DFT results

formula, space group, system, functional, result
Al₂AsSb, "R3m, no. 160", -4.5% uniaxial strain along [0001], MACE-MPA-0 (machine-learned potential), "energy relative to the unstrained cell 16.41 meV/atom; uniaxial stress, positive in tension -4.409 GPa"
Mg₂GeSiP₄, "I4̄, no. 82", at 10 GPa, HSE06@PBE, computed band gap 0.9 eV
ZrTiSi4, F222, +3.38% shear strain between [010] and [100], r²SCAN, computed band gap 0.0 eV
BiAlPAs, P3m1, -, PBE, density 4.995 g/cm³; mean distance to the nearest neighbour 2.537 Å; lattice constant a 3.978 Å; lattice constant c 8.293 Å; mean distance from the Bi site to its 4 nearest neighbours 2.962 Å